First-principles data

formula  symmetry  case  method  remark  result
Ba5Co4MnO14  P21  -  r²SCAN+U  -  ρ 6.01 g/cm^3; decomposition energy ΔEd (compound minus competing phases) 14 meV/atom
Mg2GeS4  Pnma  Tl on Mg's site  r²SCAN, against HSE06's band edges  -  donor energy level below the bottom of the conduction band 1.66 eV; energy of the defect's acceptor level (E_VBM = 0) 2.24 eV; ionization energy of the deepest defect level, measured from the nearer band edge 1.66 eV
BaZrF6  Cmme  -  r2SCAN  -  modulus of elasticity in shear 27 GPa; E 71 GPa
In5As3Se3  Cm, monoclinic  -  r²SCAN+rVV10  -  ρ 5.46 g/cm^3; decomposition energy ΔEd (compound minus competing phases) 6 meV/atom; cohesive energy of the solid 3.27 eV atom⁻¹
ordered Sc2Se0.5S2.5  Cm, monoclinic  -  r2SCAN  -  ρ 3.17 g/cm^3; cohesive energy of the solid 5.41 eV atom⁻¹
TiRh36Sn23  R3, rhombohedral  -  r2SCAN  -  ρ 10.13 g/cm^3; cohesive energy of the solid 4.95 eV atom⁻¹; density of states at the Fermi level 0.282 per eV per atom
SrHf(PO4)2  C2/m, monoclinic  -  r2SCAN  -  modulus of elasticity in shear 44 GPa; E 108 GPa
Nd3AlSe6  Cmc21  -  G0W0 from r²SCAN  4f levels left out  calculated G0W0 band gap 3.07 eV